{"compound": "La2Si2O7", "space_group": "C2/m", "system": "(31-1) surface, ending in Si over LaO, from the bulk band edges", "method": "HSE06 hybrid DFT", "ionization potential (IP) [eV]": 6.70}
{"compound": "Cu2GeTeS2 (010) surface", "space_group": "Imm2", "system": "top layer Cu, then S, from the bulk band edges", "method": "r2SCAN meta-GGA", "ionization potential (IP) [eV]": 4.57}
{"compound": "Sn3In4O12 (01-1) surface", "space_group": "P1", "system": "top layer 2 O, then O, O and O, from the bulk band edges", "method": "HSE06 hybrid DFT", "ionization potential (IP) [eV]": 8.05}
{"compound": "CdAsP (001) surface", "space_group": "I212121", "system": "top layer 2 As, then P, from the bulk band edges", "method": "r2SCAN meta-GGA", "ionization potential (IP) [eV]": 5.31}